{"formula": "Au3BaSr", "sg": "No. 63", "xc": "r²SCAN", "Ba-5d N(EF) per eV per Ba atom": 0.51, "Sr-4d N(EF) per eV per Sr atom": 0.51, "Au-5d N(EF) per eV per Au atom": 0.038}
{"formula": "Ca2Pt3RhSb4", "sg": "No. 115", "xc": "r²SCAN", "Ca-3d N(EF) per eV per Ca atom": 0.35, "Rh-4d N(EF) per eV per Rh atom": 1.14, "Pt-5d N(EF) per eV per Pt atom": 0.37, "Sb-5s N(EF) per eV per Sb atom": 0.085, "Sb-5p N(EF) per eV per Sb atom": 0.47}